PBE predicts that NaCa3NbN4 (space group P-1) (no spin) has an E_f of -1.0 eV per atom.

r²SCAN gives LaAuSn (space group P-6m2) (no spin) an E_f of -0.9 eV per atom.

r2SCAN+rVV10 predicts that Pb6Te5I2 (space group P-1) has an E_f of -0.5 eV per atom.

r²SCAN predicts that Os3Ir2Be3B (space group Amm2) has an E_f of -0.3 eV per atom.